{"compound": "ordered TaW0.5Mo0.5Se4", "space_group": "#156", "method": "r²SCAN+D3(BJ)", "electronic DOS in a window of about ±0.4 eV centered on the Fermi energy [states/eV per atom]": 0.355}
{"compound": "NbOBr2", "space_group": "#5", "system": "atomically thin sheet, 1-layer", "method": "rVV10", "electron affinity (EA) [eV]": 5.00}
{"compound": "Gd2C3", "space_group": "I-43d", "system": "Ba substituting for Gd, 12.5% Ba", "method": "GGA-PBEsol", "lattice parameter a [Å]": 8.367, "average nearest-neighbor distance at the 9-coordinate dopant site [Å]": 2.886, "change in average atomic volume [%]": 5.348}
{"compound": "Zn4Mg2S3Se3", "space_group": "#8", "system": "neutral V_{Zn} defect (site 4 of 4), simulation box of 24 atoms", "method": "DFT-LDA", "calculated largest Eg near the Fermi energy [eV]": 1.711, "calculated energy separation between the highest filled and lowest empty states [eV]": 0.000}
{"compound": "Ni4Rh5 (001) surface", "space_group": "#139", "system": "5.5 Å thick", "method": "PBEsol+DMFT", "largest paramagnetic-state d-shell local moment at long times [μB]": 0.367, "maximum instantaneous local moment of a d shell [μB]": 1.308, "mass enhancement m*/m": 1.744}
{"compound": "tetragonal WBaO4", "system": "Mn_{W} defect, sublattice concentration 1/4", "method": "r²SCAN", "lattice parameter a [Å]": 5.580, "unit-cell edge length c [Å]": 12.80, "average nearest-neighbor distance at the 4-coordinate dopant site [Å]": 1.645, "change in average atomic volume [%]": -1.337}
{"compound": "Ag3AuPt2", "space_group": "#164", "method": "GGA-PBEsol", "single-crystal elastic constant C33 [GPa]": 264.0, "single-crystal elastic constant C44 [GPa]": 35.90, "Voigt-Reuss-Hill Poisson ratio ν_VRH": 0.355, "polycrystalline longitudinal elastic wave velocity vl [km s⁻¹]": 4.041, "transverse wave speed cT in a polycrystalline solid [km s⁻¹]": 1.914, "Debye temperature from elastic wave velocities [K]": 254.6}
{"compound": "PdNb2 (100) surface", "space_group": "#69", "system": "5.4 Å thick", "method": "vdW-DF2", "calculated energy gap [eV]": 0.00}
{"compound": "SnK2RbSb3 (010) surface", "space_group": "#8", "system": "4.3 Å thick", "method": "DFT-LDA", "remark": "doubtful: it includes the strain energy of another functional's geometry", "surface energy γ [J/m²]": 0.43}
{"compound": "Ca5Ge3", "space_group": "#140", "system": "Si_{Ge} defect (8-fold site), sublattice concentration 1/12", "method": "r²SCAN", "energy of substitution [eV]": 0.55}
{"compound": "MnTiF6", "space_group": "Fm-3m", "system": "(001) surface, 15.8 Å film", "method": "HISS", "calculated energy gap [eV]": 4.92}
{"compound": "CdI2", "system": "Br_{I} defect in a sheet, sublattice concentration 1/24", "method": "HISS", "calculated largest Eg near the Fermi energy [eV]": 3.818, "calculated energy separation between the highest filled and lowest empty states [eV]": 3.818}
{"compound": "Al4NP3", "space_group": "#160", "method": "GGA-PBEsol", "single-crystal elastic constant C13 [GPa]": 56.89, "single-crystal elastic constant C33 [GPa]": 212.6, "single-crystal elastic constant C44 [GPa]": 40.55, "Voigt-Reuss-Hill Poisson ratio ν_VRH": 0.303, "HV (empirical estimate) [GPa]": 6.664, "polycrystalline longitudinal elastic wave velocity vl [km s⁻¹]": 7.896}
{"compound": "ZnTaTi2", "space_group": "#123", "method": "MACE-MPA-0 (machine-learned potential)", "remark": "without LO-TO splitting", "top zone-centre optical mode [1/cm]": 218}
{"compound": "InKGe2O6", "space_group": "#15", "system": "Cl_{O} defect (site 2 of 3), sublattice concentration 1/24", "method": "MACE-MPA-0+D3(BJ) (machine-learned potential)", "energy of substitution [eV]": 1.97}
{"compound": "WZr3N6", "space_group": "#36", "method": "DD-RSH-CAM+SOC", "calculated largest Eg near the Fermi energy [eV]": 2.610, "calculated energy separation between the highest filled and lowest empty states [eV]": 2.610}
{"compound": "FeMn4Hf5", "space_group": "#123", "method": "r²SCAN", "electronic DOS in a window of about ±0.2 eV centered on the Fermi energy [states/eV per atom]": 1.218, "electron spin polarization in an energy window around EF [%]": -48.36, "largest local magnetic moment (spin contribution) [μB]": 3.299}
{"compound": "ordered Hf0.5Ti0.5NiSi (11-20) surface", "space_group": "#160", "system": "4.0 Å thick", "method": "MACE-MPA-0 (machine-learned potential)", "surface energy γ [J/m²]": 1.99}
{"compound": "RuLa2Ca", "space_group": "#12", "system": "neutral Ru_{La} defect (3-fold site), simulation box of 24 atoms", "method": "r²SCAN", "electronic DOS in a window of about ±0.4 eV centered on the Fermi energy [states/eV per atom]": 0.818}
{"compound": "InIrO4", "space_group": "#14", "system": "neutral Li_{i} defect, pure-element reservoirs, 24-atom supercell", "method": "r²SCAN+rVV10", "E_f [eV]": -2.48}
{"compound": "TiAgLiCs2Te4", "space_group": "#3", "method": "GGA-PBEsol", "V/N [Å³ per atom]": 35.0}
{"compound": "InRhBr6", "space_group": "C2", "method": "vdW-DF-cx", "enthalpy of formation [eV atom⁻¹]": -0.94}
{"compound": "Al3AuIr2Zr3 (10-10) surface", "space_group": "#189", "system": "18.9 Å thick", "method": "r²SCAN", "electron work function [eV]": 3.96}
{"compound": "Al5Ga2N7", "space_group": "#160", "system": "C_{N} defect (site 1 of 7), 14.3% C doping", "method": "GGA-PBEsol", "remark": "doubtful", "net μ_spin per cell [μB]": 0.210, "largest local magnetic moment (spin contribution) [μB]": 0.097}
{"compound": "Pb4MgSe5", "space_group": "#12", "system": "neutral Mg_{Pb} defect (site 1 of 2), pure-element reservoirs, 30-atom supercell", "method": "DFT-LDA", "E_f [eV]": -1.23}
{"compound": "MoTa (110) surface", "space_group": "#99", "system": "6.8 Å thick", "method": "r²SCAN", "electronic DOS in a window of about ±0.2 eV centered on the Fermi energy [states/eV per atom]": 1.087}
{"compound": "MnS2", "space_group": "P-3m1", "system": "sheet, 2 layers", "method": "SCAN+rVV10", "net magnetic moment μ [μ_B/atom]": 1.00}
{"compound": "ZnPd5Pt4", "space_group": "#47", "method": "GGA-PBEsol", "V/N [Å³ per atom]": 14.6}
{"compound": "Hf2ZrNbN3", "space_group": "R3m", "method": "GGA-PBEsol", "remark": "without LO-TO splitting", "top zone-centre optical mode [1/cm]": 581}
{"compound": "CrTiN", "space_group": "#129", "system": "neutral V_{Cr} defect, simulation box of 24 atoms", "method": "DFT-LDA", "electronic DOS in a window of about ±0.4 eV centered on the Fermi energy [states/eV per atom]": 0.571, "net μ_spin per cell [μB]": 0.002, "largest local magnetic moment (spin contribution) [μB]": 0.000}
{"compound": "HfCo2CSi", "space_group": "#63", "system": "neutral Hf_{Co} defect, pure-element reservoirs, 30-atom supercell", "method": "r²SCAN", "E_f [eV]": 1.90}
{"compound": "Al2IrV (110) surface", "space_group": "#225", "system": "6.4 Å thick", "method": "DFT-LDA", "electronic DOS in a window of about ±0.2 eV centered on the Fermi energy [states/eV per atom]": 0.883, "electron spin polarization in an energy window around EF [%]": 49.81, "largest local magnetic moment (spin contribution) [μB]": 1.867}